Task: estimate the LDA result for WMo2 (10-10) (#164) (3.8 Å thick) (remark: doubtful: it includes the strain energy of another functional's geometry).
Answer: surface energy 3.60 J/m2

Task: estimate the PBE0@PBE result for C4A3 (Ca4Al6O13) (#217).
Answer: calculated energy band gap 6.38 eV